First-principles data

According to r2SCAN+U, alpha-PbO2-type MnF₂ has a largest altermagnetic splitting between spin-up and spin-down bands of 0.20 eV, a mean altermagnetic band splitting of 0.029 eV and an energy of the lowest non-altermagnetic order relative to the lowest altermagnetic order of 5.5 meV per magnetic atom.

According to r2SCAN meta-GGA, monoclinic Ca₂MnOsO₆ (P2₁/c, No. 14) has a largest altermagnetic splitting between spin-up and spin-down bands of 0.10 eV, a mean altermagnetic band splitting of 0.023 eV and an energy of the lowest non-altermagnetic order relative to the lowest altermagnetic order of 17.6 meV per magnetic atom.

At the r2SCAN+U level, orthorhombic Ni₂GaOF₅ (Pca2₁, No. 29) shows a largest altermagnetic splitting between spin-up and spin-down bands of 0.02 eV, a mean altermagnetic band splitting of 0.001 eV and an energy of the lowest non-altermagnetic order relative to the lowest altermagnetic order of 0.0 meV per magnetic atom.

According to r2SCAN+U, LaCrO3 (R-3c) has a largest altermagnetic splitting between spin-up and spin-down bands of 0.14 eV and an energy of the lowest non-altermagnetic order relative to the lowest altermagnetic order of 19.1 meV per magnetic atom.